Computed values

Compound, Symmetry, Theory, Result
Sr2ScAlS5, Cmc21, DFT (r2SCAN), "electrons per atom (filled shells, Sc 3d) 1.6; electrons per atom (filled shells, Al 3p) 1.7; electrons per atom (filled shells, S 3p) 5.1; band centre from the valence band top (filled shells, S 3p) -1.74 eV"
Fe4Zn, "I4/m, no. 87", DFT (r2SCAN), interband ε2 (0.5 eV) 33; interband ε2 (0.75 eV) 24; interband ε2 (1 eV) 23; interband ε2 (1.25 eV) 20; interband ε2 (1.5 eV) 18; interband ε2 (2 eV) 15
Sc4Au3In, "R-3m, no. 166", DFT (r2SCAN), states at Fermi level with spin-orbit coupling 0.61 per eV per atom
C11H19Cl2FeN2PS, P-1, r2SCAN+rVV10, electron density of states mass 11 m_e; effective density of conduction states at 300 K 8.8e+20 per cm³; distance to the next conduction band of its spin 0.02 eV; distance to the conduction bottom of the other spin 0.63 eV; hole density of states mass 16 m_e; effective density of valence states at 300 K 1.6e+21 per cm³